Computed values

crystal	system	functional	remark	Bader atomic charge q(Rh) in the electronic ground state [e]	Bader charge on Rh in the core-hole state, including the charge of the hole [e]
Rh(111) (clean surface)	surface Rh atom (bonded to H and 9 Rh, and to Si of the adsorbate; 0.1 Å above the adsorbate-free surface's top heavy atom; one of 3 alike) beside reacted SiH3(NMe2) (split into C2H6NSi (on Rh) and 3 × H (on Rh)), θ = 1.01 nm⁻²	r2SCAN on r2SCAN+rVV10 geometries	other products may be lower	-0.34	-0.38